DFT results

tetragonal SrCo₂Ga₂ (I4/mmm, #139) / SevenNet-0 (machine-learned potential) / shear modulus (Hill average): 23.80 GPa / Young's modulus (Hill average): 64.59 GPa / elastic constant C11: 109.0 GPa / elastic constant C12: 48.30 GPa / elastic constant C13: 64.35 GPa / elastic constant C33: 107.9 GPa
monoclinic HfTiGe₄ (C2/m, #12) / PET-OMat-S (machine-learned potential) / shear modulus (Hill average): 58.50 GPa / Young's modulus (Hill average): 147.7 GPa / Poisson's ratio (Hill average): 0.263 / longitudinal speed of sound in a polycrystal: 4.686 km/s / transverse speed of sound in a polycrystal: 2.658 km/s / elastic Debye temperature: 340.4 K
BaMgAg2In (I-4m2) / PET-MAD-S 1.6 (machine-learned potential) / shear modulus (Hill average): 13.35 GPa / Young's modulus (Hill average): 36.56 GPa / elastic constant C11: 60.69 GPa / elastic constant C12: 35.83 GPa / elastic constant C13: 42.74 GPa / elastic constant C33: 57.12 GPa
tetragonal RbK₂H₂F (I4/mmm, #139) / PET-MAD-S 1.6+D3(BJ) (machine-learned potential) / shear modulus (Hill average): 13.68 GPa / Young's modulus (Hill average): 33.54 GPa / elastic constant C11: 38.10 GPa / elastic constant C12: 18.77 GPa / elastic constant C13: 5.26 GPa / elastic constant C33: 48.61 GPa
Pb4SSe2Te (C2/m) / PET-MAD-S 1.6 (machine-learned potential) / shear modulus (Hill average): 22.33 GPa / Young's modulus (Hill average): 57.77 GPa / Poisson's ratio (Hill average): 0.294 / longitudinal speed of sound in a polycrystal: 3.114 km/s / transverse speed of sound in a polycrystal: 1.683 km/s / elastic Debye temperature: 179.6 K
Mg2Y4MnCrB2 (I4/mmm) / MACE-MPA-0 (machine-learned potential) / shear modulus (Hill average): 29.04 GPa / Young's modulus (Hill average): 73.23 GPa / highest zone-centre vibration of the computed cell: 502.1 cm⁻¹ / Poisson's ratio (Hill average): 0.261 / longitudinal speed of sound in a polycrystal: 4.653 km/s / transverse speed of sound in a polycrystal: 2.647 km/s
FeCo3Ni2 (C2/m) / MEAM (force field) / shear modulus (Hill average): 85.98 GPa / Young's modulus (Hill average): 227.4 GPa / Poisson's ratio (Hill average): 0.322 / longitudinal speed of sound in a polycrystal: 6.152 km/s / transverse speed of sound in a polycrystal: 3.149 km/s / elastic Debye temperature: 469.8 K
orthorhombic HfTi₂Cu₃Ga₃ (Amm2, #38) / PET-OMat-S (machine-learned potential) / shear modulus (Hill average): 61.77 GPa / Young's modulus (Hill average): 158.8 GPa / highest zone-centre vibration of the computed cell: 255.8 cm⁻¹ / energy of mixing from HfCuGa and TiCuGa in the P-62m structure: 3.744 meV/atom / Poisson's ratio (Hill average): 0.285 / longitudinal speed of sound in a polycrystal: 5.021 km/s
cubic Mg₂C (magnesium methanide) (Fm3̄m, #225) / r²SCAN / shear modulus (Hill average): 88.56 GPa / Young's modulus (Hill average): 204.3 GPa / elastic constant C11: 300.2 GPa / elastic constant C12: -2.68 GPa / elastic constant C44: 60.88 GPa / Poisson's ratio (Hill average): 0.153
rhombohedral V₂AlN (R3̄m, #166) / PET-OMat-S (machine-learned potential) / shear modulus (Hill average): 59.57 GPa / Young's modulus (Hill average): 158.2 GPa / elastic constant C11: 244.7 GPa / elastic constant C12: 69.86 GPa / elastic constant C13: 112.5 GPa / elastic constant C33: 336.2 GPa
Hf2MoRu (P4/mmm) / PET-OMat-S (machine-learned potential) / shear modulus (Hill average): 64.25 GPa / Young's modulus (Hill average): 171.9 GPa / elastic constant C11: 268.1 GPa / elastic constant C12: 142.1 GPa / elastic constant C13: 124.5 GPa / elastic constant C33: 266.9 GPa
monoclinic La₈PdSn₂ (C2/m, #12) / PET-OMat-S (machine-learned potential) / shear modulus (Hill average): 12.48 GPa / Young's modulus (Hill average): 33.68 GPa / Poisson's ratio (Hill average): 0.350 / longitudinal speed of sound in a polycrystal: 2.824 km/s / transverse speed of sound in a polycrystal: 1.357 km/s / elastic Debye temperature: 142.5 K
monoclinic BaSrSH₂ (C2/m, #12) / PET-MAD-S 1.6 (machine-learned potential) / shear modulus (Hill average): 30.63 GPa / Young's modulus (Hill average): 73.56 GPa / highest zone-centre vibration of the computed cell: 906.2 cm⁻¹ / energy of mixing from Ba2SH2 and Sr2SH2 in the P-3m1 structure: 11.42 meV/atom / Poisson's ratio (Hill average): 0.201 / longitudinal speed of sound in a polycrystal: 4.701 km/s
tetragonal NiCu₂Al (I4̄m2, #119) / MACE-MPA-0 (machine-learned potential) / shear modulus (Hill average): 58.29 GPa / Young's modulus (Hill average): 154.3 GPa / elastic constant C11: 183.3 GPa / elastic constant C12: 108.2 GPa / elastic constant C13: 137.9 GPa / elastic constant C33: 184.5 GPa
cubic Mo₃Zn₂N (P4₁32, #213) / GGA-PBEsol / shear modulus (Hill average): 112.4 GPa / Young's modulus (Hill average): 292.8 GPa / elastic constant C11: 379.9 GPa / elastic constant C12: 180.8 GPa / elastic constant C44: 121.9 GPa / Poisson's ratio (Hill average): 0.303
orthorhombic CaMgIn (Pnma, #62) / MACE-MPA-0 (machine-learned potential) / shear modulus (Hill average): 16.98 GPa / Young's modulus (Hill average): 43.35 GPa / Poisson's ratio (Hill average): 0.276 / longitudinal speed of sound in a polycrystal: 3.941 km/s / transverse speed of sound in a polycrystal: 2.191 km/s / elastic Debye temperature: 239.1 K
orthorhombic Rb₂TlBr₃ (Immm, #71) / MACE-MPA-0 (machine-learned potential) / shear modulus (Hill average): 6.22 GPa / Young's modulus (Hill average): 16.05 GPa / Poisson's ratio (Hill average): 0.291 / longitudinal speed of sound in a polycrystal: 2.270 km/s / transverse speed of sound in a polycrystal: 1.232 km/s / elastic Debye temperature: 118.2 K
monoclinic Zr₃TiCo₄Ge₄ (Cm, #8) / PET-OMat-S (machine-learned potential) / shear modulus (Hill average): 61.52 GPa / Young's modulus (Hill average): 161.2 GPa / highest zone-centre vibration of the computed cell: 271.3 cm⁻¹ / energy of mixing from TiCoGe and ZrCoGe in the P63mc structure: 5.654 meV/atom / Poisson's ratio (Hill average): 0.310 / longitudinal speed of sound in a polycrystal: 5.436 km/s
PtPd2Ag6 (C2/m) / GGA-PBEsol / shear modulus (Hill average): 47.90 GPa / Young's modulus (Hill average): 129.9 GPa / Poisson's ratio (Hill average): 0.356 / longitudinal speed of sound in a polycrystal: 4.185 km/s / transverse speed of sound in a polycrystal: 1.978 km/s / elastic Debye temperature: 263.5 K
triclinic Ag₂CdSiSeTe₃ (P1, #1) / PET-OMAD-S (machine-learned potential) / shear modulus (Hill average): 14.11 GPa / Young's modulus (Hill average): 38.43 GPa / highest zone-centre vibration of the computed cell: 385.0 cm⁻¹ / Poisson's ratio (Hill average): 0.362 / longitudinal speed of sound in a polycrystal: 3.347 km/s / transverse speed of sound in a polycrystal: 1.558 km/s
hexagonal MgScAu₂Si₂ (P6̄m2, #187) / PET-OMat-S (machine-learned potential) / shear modulus (Hill average): 39.54 GPa / Young's modulus (Hill average): 104.4 GPa / elastic constant C11: 184.1 GPa / elastic constant C12: 87.32 GPa / elastic constant C13: 60.61 GPa / elastic constant C33: 117.6 GPa
Rh2Ni3 (R-3m) / r²SCAN (remark: doubtful) / shear modulus (Hill average): 119.1 GPa / Young's modulus (Hill average): 304.9 GPa / elastic constant C11: 420.0 GPa / elastic constant C12: 149.3 GPa / elastic constant C13: 127.5 GPa / elastic constant C33: 430.6 GPa
YRu4P12 (Im-3) / SevenNet-l3i5 (machine-learned potential) / shear modulus (Hill average): 51.24 GPa / Young's modulus (Hill average): 139.3 GPa / elastic constant C11: 238.0 GPa / elastic constant C12: 129.2 GPa / elastic constant C44: 49.23 GPa / Poisson's ratio (Hill average): 0.360
monoclinic Ca₂AgPdZn (C2/c, #15) / PET-OMat-S (machine-learned potential) / shear modulus (Hill average): 20.40 GPa / Young's modulus (Hill average): 53.90 GPa / highest zone-centre vibration of the computed cell: 188.8 cm⁻¹ / energy of mixing from Ca2Pd2Zn and Ca2Ag2Zn in the Immm structure: 4.097 meV/atom / Poisson's ratio (Hill average): 0.321 / longitudinal speed of sound in a polycrystal: 3.860 km/s
monoclinic Ti₂Pt₂CoCu₃ (Pm, #6) / PET-OMat-S (machine-learned potential) / shear modulus (Hill average): 66.96 GPa / Young's modulus (Hill average): 178.1 GPa / highest zone-centre vibration of the computed cell: 268.5 cm⁻¹ / energy of mixing from TiPtCu2 and TiPtCo2 in the P21/m structure: 12.96 meV/atom / Poisson's ratio (Hill average): 0.330 / longitudinal speed of sound in a polycrystal: 4.837 km/s
orthorhombic Ti₃Ir₂NiInAl₂ (Amm2, #38) / SevenNet-l3i5 (machine-learned potential) / shear modulus (Hill average): 41.02 GPa / Young's modulus (Hill average): 112.9 GPa / Poisson's ratio (Hill average): 0.377 / longitudinal speed of sound in a polycrystal: 4.774 km/s / transverse speed of sound in a polycrystal: 2.123 km/s / elastic Debye temperature: 287.2 K
tetragonal La₃Cu₂Zn (P4/mmm, #123) / PET-OMAD-S (machine-learned potential) / shear modulus (Hill average): 12.55 GPa / Young's modulus (Hill average): 35.13 GPa / elastic constant C11: 65.65 GPa / elastic constant C12: 54.20 GPa / elastic constant C13: 54.64 GPa / elastic constant C33: 66.42 GPa
KSnBr3 (Cmcm) / PET-OMAD-S (machine-learned potential) / shear modulus (Hill average): 6.85 GPa / Young's modulus (Hill average): 18.32 GPa / Poisson's ratio (Hill average): 0.338 / longitudinal speed of sound in a polycrystal: 2.638 km/s / transverse speed of sound in a polycrystal: 1.306 km/s / elastic Debye temperature: 136.2 K
CuCdGaS3 (Cm) / GGA-PBEsol / shear modulus (Hill average): 27.47 GPa / Young's modulus (Hill average): 73.44 GPa / Poisson's ratio (Hill average): 0.337 / longitudinal speed of sound in a polycrystal: 4.882 km/s / transverse speed of sound in a polycrystal: 2.424 km/s / elastic Debye temperature: 297.2 K
tetragonal MgZr₃N₄ (I4/mmm, #139) / MACE-MPA-0 (machine-learned potential) / shear modulus (Hill average): 134.1 GPa / Young's modulus (Hill average): 331.4 GPa / elastic constant C11: 400.4 GPa / elastic constant C12: 120.5 GPa / elastic constant C13: 114.4 GPa / elastic constant C33: 380.1 GPa
NaLiTa2S4 (P-3m1) / SevenNet-0 (machine-learned potential) / shear modulus (Hill average): 36.66 GPa / Young's modulus (Hill average): 95.19 GPa / elastic constant C11: 139.4 GPa / elastic constant C12: 64.07 GPa / elastic constant C13: 42.15 GPa / elastic constant C33: 134.5 GPa
rhombohedral Zn₄SSe₂Te (R3m, #160) / Stillinger-Weber (force field) / shear modulus (Hill average): 36.12 GPa / Young's modulus (Hill average): 95.35 GPa / elastic constant C11: 153.5 GPa / elastic constant C12: 71.72 GPa / elastic constant C13: 55.59 GPa / elastic constant C33: 128.1 GPa